Simulation summary

When the reaction NH3(g) → NH2* + H* (dissociative adsorption) at the two atoms of one dimer (bare Si and bare Si) on otherwise H-terminated Si(001)-(2×1) (2.36 nm² simulation cell) is calculated with transition-state theory on rev-vdW-DF2//r2SCAN+rVV10 (remark: r2SCAN+rVV10 missed its lab check on barriers), the log10(rate/s⁻¹) per free site from the gas at 1 Torr, 1000 °C is 4.6, the log10 of the rate constant in s⁻¹ from the adsorbed state at 400 °C is 8.3, the log10 of the rate constant in s⁻¹ from the adsorbed state at 600 °C is 9.3, the log10 of the rate constant in s⁻¹ from the adsorbed state at 800 °C is 10.0 and the log10 of the rate constant in s⁻¹ from the adsorbed state at 1000 °C is 10.5.